Within HISS, a Ge dangling bond (backed by three Si) near the interface of SiO2 on relaxed Si0.75Ge0.25(001) (0.5 Å into the Si0.75Ge0.25 from interface 2, total charge 0, reaction: Ge• + HF → Ge-F + H) (remark: one path at one site in one model; the released atom ends up bonded, not free; the products have a lower arrangement; not checked against measurements) is found to have a reverse barrier of 1.47 eV and a reaction energy (final less initial state) of -0.01 eV.
Within r2SCAN with semicore states, an O atom (bonded to 1 Ga and 3 Zn at 1.95 to 2.03 Å) in amorphous Ga-Zn oxide (Ga:Zn = 1:5) (defect-free, quenched sample 3) (remark: such values missed their lab check; a learned potential made the glass) is found to have a quadrupole coupling C_Q of ¹⁷O of 2.02 MHz.
Within PBEsol on HSE06 geometries, Ta at the Hf position (Ta_Hf) in ferroelectric orthorhombic HfO2 (charge -1, spin 1, about C1 symmetry, nucleus: Ta with 7 O at 2.12 to 2.31 Å, part of the defect and with the most spin) (remark: transition-metal guests' couplings missed their lab check; much of the isotropic part may be the PAW potential's error; the PAW potential made test molecules' isotropic parts too large; the electron may be partly the host's own; the orbital term is left out, and may be large; the isotropic part lacks core polarization) is found to have an isotropic ¹⁸¹Ta hyperfine coupling a of -261 MHz.
The reaction OH* + tBuOH → OtBu* + H2O (surface group's replacement) on hydroxylated hexagonal La2O3(0001) (10.0 OH nm⁻²) (1.20 nm² cell) was studied in RPBE//r2SCAN+rVV10 (remark: not checked against measurements; the product isn't quite the equation's), where its reaction energy (from the separated reactants to the separated products) equals 0.71 eV, its reaction energy (from the separated reactants to the adsorbed products, before desorption) equals 0.27 eV and its desorption energy of the gaseous product equals 0.44 eV.
B on Si's site next to interstitial C in 4H-SiC in P63mc (in its lowest form at each charge) was studied in DD-r2SCAN (remark: its two charges lie on unlike sites or axes; not checked against measurements), where its transition level above valence band (0/-1) equals 2.91 eV, its pressure coefficient of the transition level's height above the valence band (0/-1) equals -5 meV/GPa and its pressure coefficient of the transition level's depth below the conduction band (0/-1) equals 8 meV/GPa.
Within DD-PBE0 on HSE06 geometries, Al on Zr's site next to La on Zr's site in monoclinic ZrO2 in P21/c (charge -1, spin 1/2, about C1 symmetry, nucleus: Zr with 7 O at 2.03 to 2.36 Å, 2.15 Å from the atom with the most spin) (remark: this charge is never the stable one; the isotropic part lacks core polarization) is found to have an axial ⁹¹Zr hyperfine coupling b (A∥ = a + 2b) of -0.61 MHz.
the bimolecular gas-phase exchange SiHCl(CH3)2 + SiH4 → SiH2ClCH3 + SiH3CH3 was studied in transition-state theory with Eckart tunneling on r2SCAN-D4//ωB97X-D3(BJ) (remark: not checked against measurements), where its log10 of the rate constant in cm³ molecule⁻¹ s⁻¹ (100 °C, high-pressure limit) equals -51.2, its log10 of the rate constant in cm³ molecule⁻¹ s⁻¹ (200 °C, high-pressure limit) equals -43.4, its log10 of the rate constant in cm³ molecule⁻¹ s⁻¹ (300 °C, high-pressure limit) equals -38.2 and its log10 of the rate constant in cm³ molecule⁻¹ s⁻¹ (400 °C, high-pressure limit) equals -34.6.
Within harmonic transition-state theory on rev-vdW-DF2, the reaction Ir(hfac)(CO)2* → Ir(hfac)(CO)* + CO* on Ir(211) precovered with 7.7 CO per nm² (1.82 nm² cell, hfac: hexafluoroacetylacetonate) (remark: this method missed its lab check on clean surfaces' barriers; it may split as it lands; may be too fast, as any rise to the separated fragments isn't counted) is found to have a log10 of the forward rate constant in s⁻¹ (200 °C) of 11.2, a log10 of the forward rate constant in s⁻¹ (300 °C) of 11.5 and a log10 of the forward rate constant in s⁻¹ (400 °C) of 11.8.
Within RPBE on rescaled r2SCAN geometries, As on one Si site paired with F displaced from the center of a second, vacant Si site in NiSi in Pnma, #62 (MnP type structure, 96-site supercell) (remark: not checked against measurements; may include binding to the vacancy beside F; the interaction reaches far, so further shells and periodic images may matter) is found to have a binding energy (of the most stable configuration found, positive if they attract) of 0.296 eV.
Fe on Sc's site in cubic Sc2O3 in Ia-3 (on the 8a site with 6 O neighbours at a mean 2.12 Å) was studied in r²SCAN, where its unpaired electrons (charge +2) equals 3, its unpaired electrons (charge +1) equals 4, its unpaired electrons (charge 0) equals 5, its unpaired electrons (charge -1) equals 4, its unpaired electrons (charge -2) equals 3 and its local moment on the Fe atom (charge +2, in its PAW sphere) equals 2.70 μB.
Within HSE06, Be on Al's site next to Ca on Al's site in wurtzite AlN in P63mc (charge -1, spin 1/2, about C1 symmetry, nucleus: N with 1 Be at 1.80 Å and 3 Al at 1.88 to 1.89 Å, 2.62 Å from the atom with the most spin) is found to have a net p spin on the atom (in its PAW sphere) of 0.079 electrons.
An O atom (neighbours Zn at 1.96 Å (which has 4 O), Zn at 1.97 Å (3 O), Zn at 2.06 Å (5 O), In at 2.18 Å (4 O); 2.49 Å from the defect) at an O vacancy holding one H (charge -1; as H on metal; the missing O was bonded to 1 In and 3 Zn; nearest metals In at 1.7 Å, Zn at 1.9 Å, Zn at 2.0 Å, Zn at 2.2 Å and Zn at 3.1 Å) in amorphous indium-zinc oxide (1:3 In:Zn) was studied in HSE06 on r2SCAN geometries (remark: such values missed their lab check; a learned potential made the glass; it may ionize in a larger cell; metals trap two of the electrons, and in HSE06 such forms are almost never as stable as charge +1), where its quadrupole coupling C_Q of ¹⁷O equals 3.08 MHz and its field-gradient asymmetry η equals 0.54.
Within transition-state theory with Eckart tunneling on PBE0-D3(BJ)//ωB97X-D3(BJ), the bimolecular gas-phase exchange SiHF3 + AlH3 → SiH2F2 + AlH2F (remark: not checked against measurements; overstated, as the saddle lies below the reactants) is found to have a log10 of the rate constant in cm³ molecule⁻¹ s⁻¹ (100 °C, high-pressure limit) of -12.9, a log10 of the rate constant in cm³ molecule⁻¹ s⁻¹ (200 °C, high-pressure limit) of -12.9, a log10 of the rate constant in cm³ molecule⁻¹ s⁻¹ (300 °C, high-pressure limit) of -12.9 and a log10 of the rate constant in cm³ molecule⁻¹ s⁻¹ (400 °C, high-pressure limit) of -12.9.
a single Cu adatom on monolayer h-BN under 1.5% of biaxial tension was studied in transition-state theory on rev-vdW-DF2 with r2SCAN+rVV10's prefactor (remark: the same calculation in r2SCAN+rVV10 missed its lab check on barriers; only a scale, as the barrier is under 3 kT), where its rate per path of hopping in the easiest direction (100 °C) equals 1e+11 s⁻¹, its rate per path of hopping in the easiest direction (250 °C) equals 2.3e+11 s⁻¹ and its rate per path of hopping in the easiest direction (400 °C) equals 3.7e+11 s⁻¹.
Within RPBE on r2SCAN geometries, an Mg atom inserted into amorphous NbN (relaxed from the largest voids, mean over sites) (remark: the same calculation in r2SCAN missed its lab check; a learned potential made the glass; the glass settled further at some sites; single hops understate the barrier to diffusion) is found to have a barrier of the easiest single hop of 1.37 eV.
Within HSE06, the complex formed by Mg at the Al position and C at the Al position (Mg_Al–C_Al) in alpha-Al2O3 in R-3c, #167 (charge +2, spin 1, about C1 symmetry, nucleus: Mg with 6 O at 1.94 to 2.25 Å, part of the defect, 1.97 Å from the atom with the most spin) is found to have a net spin on the atom (in its Voronoi cell) of -0.002 electrons, a net s spin on the atom (in its PAW sphere) of -0.001 electrons and a net p spin on the atom (in its PAW sphere) of -0.001 electrons.